DFT results

formula  case  method  remark  core-level N 1s binding-energy shift (relative to N bonded to 2 C and Si in gaseous SiH(NMe2)3) [eV]  initial-state part of the N 1s shift (relative to N bonded to 2 C and Si in gaseous SiH(NMe2)3) [eV]  final-state (screening) part of the N 1s shift (relative to N bonded to 2 C and Si in gaseous SiH(NMe2)3) [eV]
hydroxylated monoclinic HfO2(-111), with 2.3 terminal OH, 2.3 bridging OH and 2.3 H2O per nm²  N atom (in C4H13N2Si; bonded to 2 C and Si) of the adsorbed product of the step O-H* + SiH(NMe2)3 → O-SiH(NMe2)2* + HNMe2, coverage 0.76 per nm²  r²SCAN ΔSCF on r²SCAN+rVV10 geometries  not checked against measurements; the product may have lower forms  -0.23  0.61  -0.84